HSE06 run on zinc-blende SiGe, Va(Si) defect, an ordered alloy, charge -2, spin 1, about C3v symmetry, nucleus: Si with 4 Ge at 2.40 to 2.44 Å, 4.45 Å from the atom with the most spin, mean of 3 alike (remark: the ground state is unsure) finished: net spin on the atom (in its Voronoi cell) = 0.013 electrons, net s spin on the atom (in its PAW sphere) = 0.001 electrons, net p spin on the atom (in its PAW sphere) = 0.007 electrons
harmonic transition-state theory on rev-vdW-DF2 run on *CHC → *CH + *C on C49-TiSi2(021) (Si-terminated, cell axes a < c < b) (remark: this method missed its lab check on barriers) finished: log10 of the forward rate constant in s⁻¹ (200 °C) = 4.9, log10 of the forward rate constant in s⁻¹ (300 °C) = 6.3, log10 of the forward rate constant in s⁻¹ (400 °C) = 7.3, log10 of the backward rate constant in s⁻¹ (300 °C, per site at unit coverages) = 0.1
r2SCAN ΔSCF on r2SCAN+rVV10 geometries run on amorphous Al2O3 with 7.2 OH per nm², surface O atom (bonded to 3 Al; accepting an H bond from O; 2.9 Å below the adsorbate-free surface's top heavy atom) beside intact adsorbed SiH2, coverage 0.90 per nm² (remark: its lab check passed, but had no case like this; one small patch, and a learned potential made the glass; the surface is metastable, as it has a lower form; at best metastable, as a reacted form is lower; a bond of the surface opens) finished: core-level O 1s binding energy (from the vacuum level of the adsorbate-free surface, calibrated to one measured line) = 535.98 eV, core-level O 1s binding-energy shift (relative to the substrate's own line) = -0.05 eV, initial-state part of the O 1s shift (relative to the substrate's own line) = -0.11 eV, final-state (screening) part of the O 1s shift (relative to the substrate's own line) = 0.06 eV
r2SCAN run on non-crystalline InGaZnO4 formed by cooling at 270 kelvin per picosecond, Ga atom (bonded to 4 O; to 5 O without the defect; 2.07 Å from the defect) at an O vacancy (charge +2; the missing O was bonded to 2 Ga and 1 Zn; nearest metals Ga at 2.1 Å, Ga at 2.7 Å, Zn at 2.7 Å, Ga at 3.4 Å and Zn at 3.9 Å) (remark: not checked against measurements; a learned potential made the glass; without the cell's charged background, about 0.2 eV higher per unit of positive charge; with the core hole its sign may differ) finished: initial-state Ga 1s binding-energy shift (relative to its element's mean in the defect-free film) = 0.09 eV, initial-state Ga 1s binding-energy shift (relative to the same atom without the defect) = 0.37 eV
HSE06-D3(BJ)//r2SCAN+rVV10 run on AlN(10-10) surface with one terminal Al-F bond per top-layer Al and one terminal N-H bond per top-layer N, etch step *AlF + HCl(g) → *AlF-Cl + H (on 1 N) (HCl splitting its H-Cl bond), 0.93 nm² slab model (remark: not checked against measurements) finished: adsorption energy before reaction (negative if bound) = -0.44 eV, reaction energy (from the separated reactants to the product) = 0.60 eV
r2SCAN+rVV10 run on bare copper(111), reaction RuO4 → RuO3* + O* at a full inhibitor layer of trichloro(propyl)silane (bound by Si(nPr)Cl3 → SiC3H7Cl2* + Cl*; 2.0 per nm²), less one molecule per cell,, slab cell with a surface area of 1.48 nm² (remark: not checked against measurements; the inhibitors move aside, over an unknown barrier) finished: transition-state energy (relative to the separated reactants) = -2.95 eV, activation barrier (from the adsorbed state) = 0.68 eV, shift of the transition-state energy by the inhibitor (inhibited less uninhibited surface, each at its best site) = -0.14 eV, reaction energy (from the separated reactants to the adsorbed products) = -3.10 eV
r2SCAN run on c-Si, (Va(Si) + B(Si)) complex, charge -1, C3v symmetry, atom: the defect's B, with 3 Si as neighbours (remark: the ground state's spin is unsure) finished: on-site force constant (stiffest axis, with all other atoms held) = 15.9 eV/Å², on-site force constant (middle axis, with all other atoms held) = 15.8 eV/Å², on-site force constant (softest axis, with all other atoms held) = 5.21 eV/Å²
r2SCAN ΔSCF on r2SCAN+rVV10 geometries run on am-SiO2 with a surface OH concentration of 4.1 per nm², Hf atom (in Br2Hf; bonded to 2 Br, and to 2 O of the surface) of the adsorbed product of the step O-H* + O-HfBr3* → (O)2HfBr2* + HBr (earlier: HfBr4 binds at O-H and loses Br as HBr), areal coverage of 0.69 per square nanometer (remark: its lab check passed, but had no case like this; one small patch, and a learned potential made the glass; the surface is metastable, as it has a lower form; its calibration, in a metal, may not carry over; the product may have lower forms; less sure for a transition metal in a compound) finished: core-level Hf 4f7/2 binding energy (from the vacuum level of the adsorbate-free surface, calibrated to one measured line) = 23.17 eV